Computed values

| formula | system | method | remark | result |
|---|---|---|---|---|
| a-InGaO (In:Ga = 1:5) | Ga atom (bonded to 4 O; 3.50 Å from the defect) at an O vacancy (charge +2; the missing O was bonded to 3 Ga; nearest metals Ga at 1.8 Å, Ga at 1.9 Å, Ga at 3.3 Å, Ga at 3.5 Å and Ga at 3.6 Å) | LAK on r2SCAN geometries | such values missed their lab check; a learned potential made the glass; includes a lasting rearrangement of the glass | quadrupole coupling C_Q of ⁷¹Ga 26.1 MHz |
| amorphous Ga-Zn oxide (Ga:Zn = 2:1) | Ga atom (neighbours O at 1.82, 1.86 and 1.91 Å; H at 1.61 Å; nearest metal Ga at 3.06 Å; 1.61 Å from the defect) at an O vacancy with one H 3.6 Å away (charge -1; as H on metal; the missing O was bonded to 2 Ga and 1 Zn; the metals nearest to the vacant site are Ga at 1.5 Å, Ga at 1.6 Å, Zn at 2.1 Å, Ga at 3.2 Å and Ga at 3.2 Å) | LAK on r2SCAN geometries | such values missed their lab check; a learned potential made the glass; metals trap two of the electrons; includes a lasting rearrangement of the glass | quadrupole coupling C_Q of ⁷¹Ga -13.1 MHz; field-gradient asymmetry η 0.51 |
| a-InGaO (In:Ga = 1:1) | Ga atom (bonded to 5 O; 3.75 Å from the defect) at interstitial H (charge +1; as a hydroxyl; nearest metals In at 2.5 Å, Ga at 2.5 Å, Ga at 2.7 Å, Ga at 3.1 Å and Ga at 3.1 Å) | LAK on r2SCAN geometries | such values missed their lab check; a learned potential made the glass; includes a lasting rearrangement of the glass | quadrupole coupling C_Q of ⁷¹Ga 21.4 MHz |
| amorphous In-Ga-Zn oxide (In:Ga:Zn = 3:1:1) | Ga atom (bonded to 5 O; 3.72 Å from the defect) at interstitial H (charge -1; as a hydroxyl; nearest metals Ga at 2.5 Å, In at 2.6 Å, In at 2.7 Å, Zn at 2.8 Å and In at 2.8 Å) | r²SCAN | such values missed their lab check; a learned potential made the glass; it may ionize in a larger cell; metals trap two of the electrons, and in HSE06 such forms are almost never as stable as charge +1 | quadrupole coupling C_Q of ⁷¹Ga -22.5 MHz; field-gradient asymmetry η 0.66 |
| amorphous InGaZnO4 (cooled at 3 K/ps) | Ga atom (bonded to 4 O; 3.71 Å from the defect) at an O vacancy holding one H (charge +1; as H on metal; the missing O was bonded to 1 In, 1 Ga and 1 Zn; nearest metals Ga at 1.9 Å, Zn at 1.9 Å, In at 2.2 Å, Ga at 3.5 Å and Ga at 3.5 Å) | HSE06 on r2SCAN geometries | such values missed their lab check; a learned potential made the glass | quadrupole coupling C_Q of ⁷¹Ga -26.2 MHz |
| amorphous Ga-Zn oxide (Ga:Zn = 1:1) | Ga atom (bonded to 4 O; 3.99 Å from the defect) at an O vacancy holding two H (charge 0; as two H on metals; the missing O was bonded to 2 Ga and 1 Zn; nearest metals Ga at 1.8 Å, Ga at 2.1 Å, Zn at 2.1 Å, Ga at 3.5 Å and Zn at 3.7 Å) | r²SCAN | such values missed their lab check; a learned potential made the glass | quadrupole coupling C_Q of ⁷¹Ga 13.1 MHz; field-gradient asymmetry η 0.14 |
| amorphous Ga-Zn oxide (Ga:Zn = 5:1) | Ga atom (bonded to 4 O; to 5 O without the defect; 2.28 Å from the defect) at an O vacancy (charge +2; the missing O was bonded to 3 Ga and 1 Zn; nearest metals Ga at 1.9 Å, Ga at 2.3 Å, Zn at 2.5 Å, Ga at 2.8 Å and Ga at 3.0 Å) | r²SCAN | such values missed their lab check; a learned potential made the glass; includes a lasting rearrangement of the glass | quadrupole coupling C_Q of ⁷¹Ga -24.2 MHz; field-gradient asymmetry η 0.62 |
| amorphous indium gallium zinc oxide with an atomic ratio of In:Ga:Zn = 1:3:6 | Ga atom (bonded to 4 O; 3.41 Å from the defect) at an O vacancy holding one H (charge -1; as H on metal; the missing O was bonded to 2 Ga and 1 Zn; nearest metals Ga at 1.7 Å, Zn at 1.9 Å, Ga at 2.5 Å, Zn at 3.2 Å and Ga at 3.3 Å) | r²SCAN | such values missed their lab check; a learned potential made the glass; it may ionize in a larger cell; metals trap two of the electrons, and in HSE06 such forms are almost never as stable as charge +1 | quadrupole coupling C_Q of ⁷¹Ga 11.4 MHz; field-gradient asymmetry η 0.77 |
| amorphous indium gallium zinc oxide with an atomic ratio of In:Ga:Zn = 1:1:2 | Ga atom (bonded to 4 O; 3.65 Å from the defect) at an O vacancy with one H 3.1 Å away (charge -1; as H on metal; the missing O was bonded to 2 Ga and 1 Zn; the metals nearest to the vacant site are In at 1.8 Å, Zn at 2.1 Å, Ga at 2.7 Å, In at 3.0 Å and Ga at 3.1 Å) | r²SCAN | such values missed their lab check; a learned potential made the glass; it may ionize in a larger cell; metals trap two of the electrons, and in HSE06 such forms are almost never as stable as charge +1 | quadrupole coupling C_Q of ⁷¹Ga -32.3 MHz; field-gradient asymmetry η 0.63 |
| Ga2O3 (amorphous) | Ga atom (with a share of the trapped electrons; neighbours O at 1.94, 1.97, 2.01 and 2.04 Å; nearest metal Ga at 2.52 Å; 1.43 Å from the defect) at an O vacancy (charge 0; the missing O was bonded to 3 Ga; nearest metals Ga at 1.4 Å, Ga at 1.7 Å, Ga at 2.3 Å, Ga at 3.3 Å and Ga at 3.4 Å) | HSE06 on r2SCAN geometries | such values missed their lab check; a learned potential made the glass; includes a lasting rearrangement of the glass | quadrupole coupling C_Q of ⁷¹Ga -18.0 MHz; field-gradient asymmetry η 0.84 |
| a-InGaO (In:Ga = 1:2) | Ga atom (bonded to 5 O; to 4 O without the defect; 3.72 Å from the defect) at an O vacancy with one H 2.3 Å away (charge -1; as H on metal; the missing O was bonded to 1 In and 3 Ga; the metals nearest to the vacant site are Ga at 1.6 Å, Ga at 1.7 Å, Ga at 2.3 Å, In at 2.7 Å and Ga at 3.3 Å) | LAK on r2SCAN geometries | such values missed their lab check; a learned potential made the glass; metals trap two of the electrons, and in HSE06 such forms are almost never as stable as charge +1 | quadrupole coupling C_Q of ⁷¹Ga -7.2 MHz |
| amorphous In-Ga-Zn oxide (In:Ga:Zn = 3:2:1) | Ga atom (bonded to 4 O; 2.35 Å from the defect) at interstitial H (charge -1; as a hydroxyl; nearest metals Ga at 2.3 Å, Zn at 2.6 Å, In at 2.7 Å, Ga at 2.7 Å and Ga at 3.0 Å) | HSE06 on r2SCAN geometries | such values missed their lab check; a learned potential made the glass; it may ionize in a larger cell; metals trap two of the electrons, and in HSE06 such forms are almost never as stable as charge +1 | quadrupole coupling C_Q of ⁷¹Ga -16.9 MHz |